## Sr2ZnAsN [P21/m]
r2SCAN results
remark: without LO-TO splitting
maximum zone-center phonon frequency (no LO-TO splitting): 600 1/cm

## body-centered tetragonal niobium dioxide [I4_1/a]
r2SCAN results
remark: without LO-TO splitting
maximum zone-center phonon frequency (no LO-TO splitting): 777 1/cm

## Al6Ru [Cmcm]
r2SCAN results
remark: without LO-TO splitting
maximum zone-center phonon frequency (no LO-TO splitting): 459 1/cm

## RhLiS4 [P2_1/c]
r2SCAN results
remark: without LO-TO splitting
maximum zone-center phonon frequency (no LO-TO splitting): 485 1/cm

## Ag3CsSe2 [C2/m]
r2SCAN+rVV10 results
remark: without LO-TO splitting
maximum zone-center phonon frequency (no LO-TO splitting): 175 1/cm

## CaCrC2O6 [P-1]
r2SCAN+U results
remark: without LO-TO splitting
maximum zone-center phonon frequency (no LO-TO splitting): 1507 1/cm

## strontium tetrafluoroborate [P-3m1]
r2SCAN+rVV10 results
remark: without LO-TO splitting
maximum zone-center phonon frequency (no LO-TO splitting): 1144 1/cm

## SrNa3B5O10 [P-1]
r2SCAN results
remark: without LO-TO splitting
maximum zone-center phonon frequency (no LO-TO splitting): 1518 1/cm